According to r2SCAN+rVV10//rev-vdW-DF2, the reaction Ru(EtCp)(dmpd)* + O* → Ru(dmpd)* + cyclo[C(CH2CH3)(O)CHCHCHCH]* on Ru(10-15) precovered with 5.9 O per nm² (1.69 nm² cell, dmpd: 2,4-dimethylpentadienyl) (remark: the same calculation in rev-vdW-DF2 missed its lab check on clean surfaces' barriers; the layer rearranges into a higher form than its reference, and a lower one may exist; the barrier may be far too high, as the path may not begin at the reactant's lowest pose; the search may have missed a lower arrangement of the layer; the barrier may be too low, as DFT didn't follow the whole path; DFT didn't follow the whole path; the saddle is mainly another motion than the bond's breaking) has an activation energy relative to the separately adsorbed reactants of 3.56 eV.
According to rev-vdW-DF2, the reaction Rh(acac)(cod)* + H* → Rh(cod)* + Hacac* on Rh(211) precovered with 11.2 H per nm² (1.78 nm² cell, Hacac: acetylacetone (enol), acac: acetylacetonate, cod: 1,5-cyclooctadiene) (remark: this method missed its lab check on clean surfaces' barriers; the barrier may be too high, as the path starts above the reactants' lowest state; the barrier may be too low, as DFT didn't follow the whole path; DFT didn't follow the whole path) has an activation energy relative to the separately adsorbed reactants of 1.27 eV.
According to r2SCAN+rVV10//rev-vdW-DF2, the reaction IrF2* + H* → IrF* + HF* on Ir(100) (remark: the same calculation in rev-vdW-DF2 missed its lab check) has an activation energy relative to the separately adsorbed reactants of 0.58 eV.
According to RPBE//rev-vdW-DF2, the surface reaction of adsorbed ZrBr₂ with adsorbed H, giving adsorbed ZrBr and HBr, on the Al-terminated (110) face of D0₂₃-type ZrAl₃ has an activation energy relative to the separately adsorbed reactants of 1.83 eV.
At the RPBE//rev-vdW-DF2 level, the reaction Mo(CH2CHCH2)Cp(CO)2* + H* → MoCp(CO)2* + CH3CHCH2* on Mo(321) (remark: an adsorbate's ring lies on the surface, and has nearly left its metal; the saddle is only one stage's, and another may be higher; the barrier may be far too high, as the path may not begin at the reactant's lowest pose; DFT didn't follow the whole path) shows an activation energy relative to the separately adsorbed reactants of 0.94 eV.